crystal & symmetry & case & functional & remark & change in the relaxed work of separation per B atom (its segregation energy from the crystal to the new surface, negative if it embrittles) [eV] & relative change in the relaxed work of separation (from the pure crystal's) [%] & relaxed work of separation (both faces together) [J/m²] \\
\hline
titanium mononitride & Fm-3m & cleavage along a (100) plane doped with B at N sites, B coverage 2.79 nm⁻², i.e. 1 per 4 surface primitive cells, neutral supercell, 2.12 Å interplanar spacing at the cut, both fracture faces terminated by Ti and N & r2SCAN+rVV10 on r2SCAN geometries & not checked against measurements & -0.06 & -0.8 & 3.55 \\